First-principles data

Q: What does PBEsol on HSE06 geometries give for Mg on Si's site next to N on O's site in α-quartz SiO2 in P3221 (charge 0, spin 1/2, about C1 symmetry)?
A: The net spin on all the Mg atoms is 0.00 electrons, the net spin on all the N atoms is 0.65 electrons, the net spin on all the O atoms is 0.32 electrons and the net spin on all the Si atoms is 0.03 electrons.

Q: What does r²SCAN on HSE06 geometries give for a magnesium–oxygen divacancy in B1 MgO (charge state +1, S = 1/2, approximately C_4v symmetry)?
A: The net spin on all the Mg atoms is -0.02 electrons and the net spin on all the O atoms is 1.02 electrons.